NbRhAuZn (space group P4mm) / r²SCAN / heat of formation: -0.38 eV/atom
Pd6Cu2Zn (space group C2/m) / r²SCAN / heat of formation: -0.20 eV/atom
BiCrGeO5 (space group P-1) / r2SCAN+U / heat of formation: -1.90 eV/atom
Ra2PtThO6 (space group Fm-3m) / r²SCAN / heat of formation: -2.66 eV/atom
Mg3PtAu2Ga3 (space group P-62m) / r²SCAN / heat of formation: -0.57 eV/atom
C13H14BrNO2S2 (space group P-1) / r2SCAN+rVV10 / heat of formation: -0.07 eV/atom
SrZr3N4 (space group P63/mmc) / r²SCAN / heat of formation: -1.76 eV/atom
CdFeTeO6 (space group P42nm) / r2SCAN+U / heat of formation: -1.22 eV/atom
Y3Pt2Al3 (space group Pnma) / r²SCAN / heat of formation: -0.99 eV/atom
HfNb3Mn8 (space group Cm) / r²SCAN / heat of formation: -0.09 eV/atom
Ir5Zn2GeB2 (space group P4/mbm) / r²SCAN / heat of formation: -0.28 eV/atom
Y4GeBiTe2 (space group P2/m) / r2SCAN+rVV10 / heat of formation: -1.41 eV/atom
Sr2Ag2AsP (space group P-6m2) / r²SCAN / heat of formation: -0.90 eV/atom
NiPtTe4 (space group P2/m) / r2SCAN+rVV10 / heat of formation: -0.33 eV/atom
Ta2NbTe6 (space group C2/m) / r2SCAN+rVV10 / heat of formation: -0.46 eV/atom
Hf2IrGa3 (space group Cm) / r²SCAN / heat of formation: -0.65 eV/atom
Cu2FeZr3S8 (space group R-3m) / r²SCAN / heat of formation: -1.30 eV/atom
Ni2MnSnO6 (space group R3) / r2SCAN+U / heat of formation: -1.60 eV/atom
Ce2RhIr (space group P21/m) / r²SCAN / heat of formation: -0.84 eV/atom
Ba2PdAl4Si3 (space group P-4m2) / r²SCAN / heat of formation: -0.40 eV/atom
La4MgAl (space group C2/m) / r²SCAN / heat of formation: -0.17 eV/atom
BaScMgSn2 (space group I-4m2) / r²SCAN / heat of formation: -0.65 eV/atom
Ca5C4S (space group Cm) / r²SCAN / heat of formation: -0.56 eV/atom
Zr2Ni9Al (space group P4/mmm) / r²SCAN / heat of formation: -0.42 eV/atom
Li3ScSe3 (space group R-3) / r²SCAN / heat of formation: -1.61 eV/atom
HfTiAl (space group P63/mmc) / r²SCAN / heat of formation: -0.34 eV/atom
GdAg6O8Cl (space group Fm-3m) / r²SCAN / heat of formation: -0.79 eV/atom
Y12Ni6Zn (space group Im-3) / r²SCAN / heat of formation: -0.27 eV/atom
Pd6ZnAs (space group P4/mmm) / r²SCAN / heat of formation: -0.28 eV/atom
Ba2AsP (space group Cm) / r2SCAN+rVV10 / heat of formation: -1.23 eV/atom
LaPdSn5 (space group P4/mmm) / r²SCAN / heat of formation: -0.39 eV/atom
CeAgAl3 (space group I4mm) / r²SCAN / heat of formation: -0.42 eV/atom